Computed values

At the PBEsol+DMFT level, the point defect Co_Si in chalcopyrite zinc silicon diarsenide in I-42d, no. 122 (1 in 10) shows a highest long-lived on-site d-electron moment in the paramagnetic (PM) phase of 0.848 μB and a largest instantaneous d-shell moment m_inst of 1.619 μB.
According to PBEsol+DMFT, the neutral point defect C_i in tetragonal Cr2NPtW in P4/mmm, no. 123 (40-atom cell) has a highest long-lived on-site d-electron moment in the paramagnetic (PM) phase of 0.778 μB and a largest instantaneous d-shell moment m_inst of 2.157 μB.
According to PBEsol+DMFT, the neutral point defect Va_Ba (site 1 of 2) in trigonal Ba3Nb2O9Ti in P-3m1, no. 164 (30-atom cell) has a highest long-lived on-site d-electron moment in the paramagnetic (PM) phase of 0.151 μB and a largest instantaneous d-shell moment m_inst of 1.403 μB.
According to PBEsol+DMFT, the neutral point defect Va_Nb (site 1 of 4) in monoclinic C3Nb4Ta2 in Cm, no. 8 (27-atom cell) has a highest long-lived on-site d-electron moment in the paramagnetic (PM) phase of 0.095 μB and a largest instantaneous d-shell moment m_inst of 1.686 μB.
According to PBEsol+DMFT, a vanadium substitutional on W in α-tungsten diphosphide (16.7% V) has a highest long-lived on-site d-electron moment in the paramagnetic (PM) phase of 0.244 μB and a largest instantaneous d-shell moment m_inst of 1.809 μB.
At the PBEsol+DMFT level, the point defect W_Mn in cubic CoMnRuV in F-43m, no. 216 (1 in 8) shows a highest long-lived on-site d-electron moment in the paramagnetic (PM) phase of 3.442 μB and a largest instantaneous d-shell moment m_inst of 3.630 μB.
At the PBEsol+DMFT level, the point defect Sn_Ge in Heusler Co2GeMn (1 in 8) shows a highest long-lived on-site d-electron moment in the paramagnetic (PM) phase of 3.438 μB and a largest instantaneous d-shell moment m_inst of 3.611 μB.
At the PBEsol+DMFT level, a (001) film of Nb8Pd (about 14 Å thick ({110} on the underlying cubic axes), with Ta for the outermost Nb) shows a highest long-lived on-site d-electron moment in the paramagnetic (PM) phase of 0.120 μB, a largest instantaneous d-shell moment m_inst of 1.739 μB and a quasiparticle mass enhancement factor m*/m_b of 1.065.
At the PBEsol+DMFT level, Ta5NbTe8 in Pm shows a highest long-lived on-site d-electron moment in the paramagnetic (PM) phase of 0.098 μB, a largest instantaneous d-shell moment m_inst of 1.710 μB and a quasiparticle mass enhancement factor m*/m_b of 1.018.
According to PBEsol+DMFT, Co substituting for Ge (site 1 of 2) in GeS2 in Fdd2 (1 in 12) has a highest long-lived on-site d-electron moment in the paramagnetic (PM) phase of 1.284 μB and a largest instantaneous d-shell moment m_inst of 1.791 μB.
At the PBEsol+DMFT level, a sheet of trigonal CF2Ti2 in P-3m1, no. 164 (2 layers) shows a highest long-lived on-site d-electron moment in the paramagnetic (PM) phase of 0.129 μB, a largest instantaneous d-shell moment m_inst of 1.474 μB and a quasiparticle mass enhancement factor m*/m_b of 1.202.
According to PBEsol+DMFT, orthorhombic Al6CoRu5 in Cmmm, no. 65 has a highest long-lived on-site d-electron moment in the paramagnetic (PM) phase of 0.211 μB, a largest instantaneous d-shell moment m_inst of 1.399 μB and a quasiparticle mass enhancement factor m*/m_b of 1.243.
At the PBEsol+DMFT level, the (100) facet of perovskite CoF3Na (8.4 Å film) (remark: not the ground state) shows a highest long-lived on-site d-electron moment in the paramagnetic (PM) phase of 2.936 μB and a largest instantaneous d-shell moment m_inst of 2.948 μB.
According to PBEsol+DMFT, the point defect F_N (site 2 of 2) in trigonal CN2Nb6 in P312, no. 149 (1 in 6) has a highest long-lived on-site d-electron moment in the paramagnetic (PM) phase of 0.074 μB and a largest instantaneous d-shell moment m_inst of 1.685 μB.
At the PBEsol+DMFT level, a (100) film of Ni5Rh4 (about 8 Å thick ({110} on the underlying cubic axes)) shows a highest long-lived on-site d-electron moment in the paramagnetic (PM) phase of 0.655 μB, a largest instantaneous d-shell moment m_inst of 1.282 μB and a quasiparticle mass enhancement factor m*/m_b of 1.922.
According to PBEsol+DMFT, tetragonal Co2B (dicobalt boride) in I4/mcm, no. 140 has a highest long-lived on-site d-electron moment in the paramagnetic (PM) phase of 0.435 μB and a largest instantaneous d-shell moment m_inst of 1.483 μB.
At the PBEsol+DMFT level, orthorhombic Cu3S2Te2V in Cmm2, no. 35 shows a highest long-lived on-site d-electron moment in the paramagnetic (PM) phase of 0.078 μB and a largest instantaneous d-shell moment m_inst of 1.797 μB.
At the PBEsol+DMFT level, the point defect Ti_Fe (15-fold site) in hexagonal Fe5Si3 in P63/mcm, no. 193 (1 in 20) (remark: doubtful: the result may owe much to the strain of another method's geometry) shows a highest long-lived on-site d-electron moment in the paramagnetic (PM) phase of 1.826 μB and a largest instantaneous d-shell moment m_inst of 2.339 μB.
At the PBEsol+DMFT level, a (100) film of As2CoLaNi (about 8 Å thick, with Nd for the outermost La) shows a highest long-lived on-site d-electron moment in the paramagnetic (PM) phase of 0.467 μB, a largest instantaneous d-shell moment m_inst of 1.445 μB and a quasiparticle mass enhancement factor m*/m_b of 1.395.
At the PBEsol+DMFT level, the (101) facet of tetragonal Fe8N in I4/mmm, no. 139 (12.4 Å film) shows a highest long-lived on-site d-electron moment in the paramagnetic (PM) phase of 2.650 μB and a largest instantaneous d-shell moment m_inst of 2.836 μB.
According to PBEsol+DMFT, Pd substituting for Pt (12-fold site) in CrPt5As in P4/mmm (1 in 20) has a highest long-lived on-site d-electron moment in the paramagnetic (PM) phase of 3.648 μB and a largest instantaneous d-shell moment m_inst of 3.859 μB.
According to PBEsol+DMFT, monoclinic S4Se2Sn2V in C2/m, no. 12 has a highest long-lived on-site d-electron moment in the paramagnetic (PM) phase of 1.091 μB, a largest instantaneous d-shell moment m_inst of 1.936 μB and a quasiparticle mass enhancement factor m*/m_b of 1.919.
According to PBEsol+DMFT, Zr substituting for Ti in TiCuAl4 in I4/mmm (1 in 4) has a highest long-lived on-site d-electron moment in the paramagnetic (PM) phase of 0.416 μB and a largest instantaneous d-shell moment m_inst of 1.707 μB.
According to PBEsol+DMFT, the neutral point defect Va_Mo in trigonal FeKMo2O8 in P-3, no. 147 (36-atom cell) has a highest long-lived on-site d-electron moment in the paramagnetic (PM) phase of 4.657 μB and a largest instantaneous d-shell moment m_inst of 4.692 μB.